Within RPBE ΔSCF on r2SCAN+rVV10 geometries, a surface Ti atom (bonded to 5 N, and to N of the adsorbate; level with the adsorbate-free surface's top heavy atom) beside the adsorbed product of the step SiH3(NSi2H6) → SiH3* + NSi2H6* on bare, unpassivated (100) TiN (adsorbate coverage of 0.86 per nm²) (remark: its lab check passed, but had no case like this; the program warned about the relaxation's electronic state; the product may have lower forms) is found to have a core-level Ti 2p3/2 binding-energy shift (relative to the substrate's own line) of 0.13 eV. A Ti atom (in C3H8O2Ti; bonded to 2 O, and to 2 O of the surface) of the adsorbed product of the step (O)2Ti(OiPr)2* + H2O → (O)2Ti(OH)(OiPr)* + iPrOH (earlier: Ti(OiPr)4 binds at O-H and loses OiPr as iPrOH, then the grafted group loses OiPr as iPrOH to another O-H) on hydroxyl-covered anatase TiO$_{2}$(001) with a terminal OH density of 4.7 × 10¹⁴ cm⁻² (adsorbate coverage of 0.78 per nm²) was studied in r2SCAN ΔSCF on r2SCAN+rVV10 geometries (remark: its lab check passed, but had no case like this; the real surface's full reconstruction is left out; the product may have lower forms; less sure for a transition metal in a compound), where its core-level Ti 2p3/2 binding-energy shift (relative to the substrate's own line) equals -0.72 eV, its initial-state part of the Ti 2p3/2 shift (relative to the substrate's own line) equals -1.37 eV and its final-state (screening) part of the Ti 2p3/2 shift (relative to the substrate's own line) equals 0.65 eV.